Calculated properties

When Ti-doped In2O3 (Ia-3, 6.25% of In sites substituted, 1.9×10²¹ cm⁻³) (periodically repeated neutral dopants, site with 6 O neighbors and point symmetry 2, r2SCAN lattice constants of the pristine host, no SOC) is calculated with HSE06 on r2SCAN geometries (remark: this method missed its lab check; another form is close in energy, and other methods may prefer it), the theoretical electron-induced band gap change in the pristine host (jellium model, equal carrier density) is -0.203 eV, the optical bandgap increase of the undoped host with as many excess electrons in a homogeneous neutralizing background is 1.597 eV, the optical effective mass for the same electron doping modelled by a uniform neutralising background instead of dopants is 0.428 m₀ and the intraband plasma frequency of the pure host at equal electron doping with a homogeneous neutralizing background is 2.48 eV.
We ran LAK on r2SCAN geometries on bismuth-doped SiGe (F-43m) with a dopant concentration of 8.7×10²⁰ atoms/cm³ (3.7% of the silicon replaced) (neutral dopants arranged periodically in an ordered alloy, fixed undoped r2SCAN cell, without spin-orbit interaction) (remark: the same calculation in HSE06 missed its lab check) and found that its theoretical electron-induced band gap change in the pristine host (jellium model, equal carrier density) is -0.004 eV, its optical effective mass for the same electron doping modelled by a uniform neutralising background instead of dopants is 0.385 m₀ and its intraband plasma frequency of the pure host at equal electron doping with a homogeneous neutralizing background is 1.76 eV.
We ran TASK on r2SCAN geometries on F-doped In2O3 (Ia-3, 4.17% of O sites substituted, 1.9×10²¹ cm⁻³) (periodic dopants in the neutral charge state, lattice vectors of the r2SCAN-relaxed undoped host, spin-orbit effects omitted) (remark: the same calculation in HSE06 missed its lab check) and found that its theoretical electron-induced band gap change in the pristine host (jellium model, equal carrier density) is -0.098 eV, its optical bandgap increase of the undoped host with as many excess electrons in a homogeneous neutralizing background is 1.543 eV, its optical effective mass for the same electron doping modelled by a uniform neutralising background instead of dopants is 0.458 m₀ and its intraband plasma frequency of the pure host at equal electron doping with a homogeneous neutralizing background is 2.40 eV.
When Nb-doped InGaZnO4 (R3m, 11.1% of Ga sites substituted, 1.4×10²¹ cm⁻³) (layered Ga/Zn ordering, periodically repeated neutral impurities of C_s symmetry, r2SCAN lattice of the pure host crystal, spin-orbit coupling not included) is calculated with LAK on r2SCAN geometries (remark: the same calculation in HSE06 missed its lab check; another form is close in energy, and other methods may prefer it), the theoretical electron-induced band gap change in the pristine host (jellium model, equal carrier density) is 0.017 eV, the optical bandgap increase of the undoped host with as many excess electrons in a homogeneous neutralizing background is 1.343 eV, the optical effective mass for the same electron doping modelled by a uniform neutralising background instead of dopants is 0.465 m₀ and the intraband plasma frequency of the pure host at equal electron doping with a homogeneous neutralizing background is 2.01 eV.